## Zr₂Ti₅C₃N₄ (R3m)
DFT (r2SCAN) results
volume: 10.6 Å³ per atom

## FrK₂Ag₃Sb₂ (R3̄m), in the FrRb₂Ag₃Sb₂ lattice
DD-PBE0 results
calculated minimum direct band gap: 1.734 eV

## chalcopyrite CuInTe₂, ε_[001] = -0.75%, uniaxial
r2SCAN0 results
calculated band gap E_g: 1.86 eV
experiment: unstrained CuInTe2 (chalcopyrite, I-42d): band gap 1.01 eV

## HfWCSi (R3m), under an applied pressure of 10 GPa
DFT (r2SCAN) results
volume: 13.6 Å³ per atom